Al₃PAsSb in #21, neutral phosphorus antisite on the arsenic site, supercell size: 72 atoms | DD-r2SCANH | theoretical width of the largest electronic gap close to E_F: 1.792 eV | theoretical gap between the highest occupied and lowest unoccupied levels: 1.792 eV
Ta4TiC5 in R-3m, V substituting for Ta (site 2 of 2), 1 in 16 | PET-OMAD-S (machine-learned potential) | energy of substitution: 0.54 eV
BaCdPCl in #160 | rev-vdW-DF2 | average volume per atom: 29.3 Å3/atom
Co₃Al₄ intermetallic in #12 | N12 | theoretical band gap: 0.00 eV
CaMg5Ga2 in Immm, (100) surface, 10.1 Å film | HSE06 | theoretical band gap: 0.00 eV
FeCo₅Al₆ intermetallic in #65, (0 1 0) surface, t_film = 6.0 Å | PBEsol | magnetic moment per atom: 0.24 μB per atom
CaLa₂Ni₄Ga₂ intermetallic in #12, cobalt on the nickel site (4-fold site), 1 in every 12 substituted | r2SCAN | energy of substitution: 0.82 eV
WP₄ (tungsten phosphide) in #15 | PBEsol | density of electronic states g(E) within roughly 0.4 eV on either side of the Fermi level: 0.149 states/eV per atom
ZnTiO₃ (zinc titanium oxide) in #36, (0 1 0) surface, t_film = 20.5 Å | PBEsol | ionization potential (IP): 6.37 eV
rhombohedral Al₄C₃ in #166, silver on the aluminum site (site 1 of 2), 1 in every 16 substituted | r2SCANh | theoretical gap between the highest occupied and lowest unoccupied levels: 0.000 eV
LaY4In5 in P4/mmm, Zr substituting for Y (site 1 of 2), 1 in 16 | PBEsol | density of electronic states g(E) within roughly 0.4 eV on either side of the Fermi level: 0.635 states/eV per atom
Cu₂SiTe₃ in #9, arsenic on the tellurium site (site 3 of 3), 1 in every 18 substituted | HSE06 | energy of substitution: 0.97 eV
tetragonal SrTiO3 in I4/mcm, La substituting for Sr, 1 in 8 | LDA+U (remark: doubtful) | total magnetic moment per cell: 0.434 μB | maximum site-projected spin moment: 0.056 μB
AlSbO4 in Pnc2 | PBEsol | average volume per atom: 10.2 Å3/atom
Ba3Sc2ZrO9 in P-3m1 | LDA (remark: doubtful: it includes the strain energy of another functional's geometry) | E_f: -3.37 eV per atom
In₂AlF₆ (indium aluminum fluoride) in #12, (0 1 0) surface, t_film = 14.5 Å | SG4 (remark: doubtful) | work function Φ: 5.48 eV
ScCoTiSi2 in C2/m | PBEsol (remark: without LO-TO splitting) | highest phonon wavenumber at q = 0 (without LO–TO splitting): 448 cm^-1
HfPt4S2Se8 in Cm, sheet, 2 layers | r2SCAN (remark: doubtful) | electron affinity χ: 4.81 eV
Mn₃Fe₂Co₆Ge (manganese iron cobalt germanide) in #44 | PBEsol | average volume per atom: 11.2 Å3/atom
La8Ag2Al in C2/m | PBEsol (remark: without LO-TO splitting) | highest phonon wavenumber at q = 0 (without LO–TO splitting): 252 cm^-1
Sc₃RuPt₂ intermetallic in #164, (101̄0) surface, t_film = 15.8 Å | r2SCAN | mean nearest-neighbour distance: 2.718 Å | slab thickness between the outermost nuclei: 14.50 Å | shortest interatomic distance: 2.587 Å
SrTa₄O₁₁ (strontium tantalum oxide) in #182, sodium on the tantalum site (site 1 of 2), 1 in every 8 substituted | TPSSh | theoretical width of the largest electronic gap close to E_F: 3.294 eV | theoretical gap between the highest occupied and lowest unoccupied levels: 0.000 eV | total magnetic moment per cell: 4 μB | maximum site-projected spin moment: 0.481 μB
Rh3Cu in P-6m2, neutral Rh-on-Cu antisite, 36-atom cell, Cu-rich | PBEsol | energy of formation: -0.06 eV
AlSCl in P3m1, sheet, 2 layers | r2SCAN+D3(BJ) | cleavage energy: 0.31 J m⁻²